{"compound": "LiGeSbSe3", "space_group": "P3m1", "method": "r²SCAN+SOC", "valence spin splitting [meV]": 75, "conduction spin splitting [meV]": 48, "conduction spin splitting coefficient α [eV Å]": 0.88}
{"compound": "InS", "space_group": "P63/mmc", "method": "r²SCAN+SOC", "valence spin splitting [meV]": 0.00, "valence spin splitting coefficient α [eV Å]": 0.00, "conduction spin splitting [meV]": 0.00, "conduction spin splitting coefficient α [eV Å]": 0.00}
{"compound": "CsAg(SeO4)2", "space_group": "C2/m", "method": "r²SCAN+SOC", "valence spin splitting [meV]": 0.00, "valence spin splitting coefficient α [eV Å]": 0.00, "conduction spin splitting [meV]": 0.00, "conduction spin splitting coefficient α [eV Å]": 0.00}
{"compound": "C14H16MgN2O12", "space_group": "P-1", "method": "r²SCAN+SOC", "valence spin splitting [meV]": 0.00, "valence spin splitting coefficient α [eV Å]": 0.00, "conduction spin splitting [meV]": 0.00, "conduction spin splitting coefficient α [eV Å]": 0.00}